Calculated properties

## the aqueous reaction HF + H11N5Si3 (SMILES N[Si]1(N)N[SiH2]N[SiH2]N1) → SiF(NH2)2(NHSiH2NHSiH2NH2), undissociated molecules at 1 mol/L in pure water, no explicit solvent
LC-ωPBE-D3(BJ)/SMD//B3LYP-D4 results
remark: checked against only a few measurements; the continuum hydrates HF too weakly
ΔrG(25 °C): -65.8 kJ mol⁻¹

## the aqueous reaction Si(NH2)3(NHSiH3) + H3PO4 → SiH3(NH2) + Si(NH2)3(OP(O)(OH)2), undissociated molecules at 1 mol/L in pure water, no explicit solvent
DLPNO-CCSD(T)/CBS//B3LYP-D4 plus ωB97M-V/SMD solvation results
remark: checked against only a few measurements
ΔrG(25 °C): -73.0 kJ mol⁻¹

## reaction HF + SiH3(NHSiH3) → SiH3F + SiH3(NH2) in aqueous solution, 1 molar in pure water, molecules treated as undissociated, explicit solvent omitted
LC-ωPBE-D3(BJ)/SMD//B3LYP-D4 results
remark: checked against only a few measurements; the continuum hydrates HF too weakly
ΔrG(25 °C): -57.3 kJ mol⁻¹

## reaction HF + SiH(GeH3)(SiH3)2 → SiF(GeH3)(SiH3)2 + H2 in aqueous solution, 1 molar in pure water, molecules treated as undissociated, explicit solvent omitted
DLPNO-CCSD(T)/CBS//B3LYP-D4 plus ωB97M-V/SMD solvation results
remark: checked against only a few measurements; the continuum hydrates HF too weakly
ΔrG(25 °C): -64.0 kJ mol⁻¹